bare Rh(111) surface, surface Rh atom (bonded to 9 Rh, and to Cl of the adsorbate; level with the adsorbate-free surface's top heavy atom; one of 4 alike) beside the adsorbed product of the step SiCl4 → SiCl3* + Cl*, coverage 1.01 per nm²
functional: PBEsol ΔSCF on r²SCAN+rVV10 geometries
remark: its lab check passed, but had no case like this; the product may have lower forms
Rh 3d5/2 BE (vs. E_F, one-point calibration to experiment): 306.88 eV
Rh 3d5/2 relative binding energy (substrate line set to zero): -0.33 eV